Formula	Symmetry	System	Method	Remark	Result
thallium silicide (TlSi6)	P-3m1	-	r2SCAN+rVV10	-	ΔH_f 0.09 eV per atom
InAs3O6	P-1	-	hybrid DFT (HSE06)	-	ΔH_f -1.23 eV per atom
Ba3Hf5O13	I-4m2	-	DFT (r2SCAN)	-	compression modulus 175 GPa
niobium molybdenum oxide (Nb2MoO3)	P4/mmm	-	DFT (PBEsol)	-	G 131 GPa; Young modulus 338 GPa
SrLa2AlO4N	I4/mcm	-	hybrid DFT (HSE06)	-	mean atomic volume 14.8 Å³ per atom
lithium zinc titanium sulfide (Li2Zn5TiS8)	P-4	interstitial Cu atom (Cu_i)	DFT (r2SCAN)	with one Li atom pushed out of its site, may include the filling of a band	interstitial copper binding energy 0.11 eV
BaCoGeO4	P6_3	-	r2SCAN+U	-	mean atomic volume 15.8 Å³ per atom
zinc beryllium oxide (ZnBeO2)	I-42d	-	DD-RSH-CAM with spin-orbit coupling	-	calculated smallest vertical gap relative to the band gap E_g, both from DD-RSH-CAM 0.00 eV